First-principles data

K2CaH4 (#139) by DFT-PBEsol => bulk modulus 21 GPa
CdMnSe2 (#160) by SevenNet-0+D3(BJ) (machine-learned potential) (remark: not the ground state) => bulk modulus 51 GPa
Ba2ZrTaO6 (#225) by DFT-HSE06 => bulk modulus 179 GPa
YRh3B2 (#191) by SevenNet-0 (machine-learned potential) => bulk modulus 205 GPa
filled beta-cristobalite-type CsTaN2 (Fd-3m) by optB88-vdW => bulk modulus 110 GPa
Zr6CSb (#148) by MACE-MPA-0 (machine-learned potential) => bulk modulus 107 GPa
zinc titanium nitride (#141) by PET-MAD-S 1.6 (machine-learned potential) => bulk modulus 203 GPa
Hf2NiSi2 (#12) by PET-OMat-S (machine-learned potential) => bulk modulus 166 GPa
Ti5Rh4Co (#123) by PET-OMat-S (machine-learned potential) => bulk modulus 178 GPa
Ti3Ru2Cu (I4/mmm), I4/mmm order with 67% unlike pairs by PET-OMAD-S (machine-learned potential) => bulk modulus 178 GPa
FeBSi (#12) by MACE-MPA-0 (machine-learned potential) => bulk modulus 136 GPa
Pt8Ni (I4/mmm) by PET-OMat-S (machine-learned potential) => bulk modulus 227 GPa
CaAg2SnS4 (#23) by PET-OMAD-S (machine-learned potential) (remark: doubtful: it relaxed to a cell whose proportions differ from the given one's by over 8%) => bulk modulus 38 GPa
CeNF (R-3m), on the lattice of ThNF by DFT-r2SCAN => bulk modulus 63 GPa
YbAg2P2 (#164), keeping the YbZn2P2 lattice by DFT-PBEsol => bulk modulus 111 GPa
Nb7Mn (I4/mmm) by DFT-HSE06 => bulk modulus 183 GPa
Ga4Bi3Sb (#107) by DFT-PBEsol => bulk modulus 45 GPa
AlCoAg14 (#65) by EAM (force field) => bulk modulus 107 GPa
niobium diboride (#194) by DFT-PBEsol => bulk modulus 280 GPa
fcc copper by PET-OMat-S (machine-learned potential) => bulk modulus 145 GPa [experiment: bulk modulus = 140 GPa (293 K, soft)]
HgZn6Te7 (#119) by MACE-MPA-0 (machine-learned potential) => bulk modulus 44 GPa
Li2CaMgI6 (#146) by DFT-r2SCAN => bulk modulus 22 GPa
AuNiCo6In4 (#156) by MACE-MPA-0 (machine-learned potential) => bulk modulus 125 GPa
Rh7Ag (#225) by HSE12s => bulk modulus 258 GPa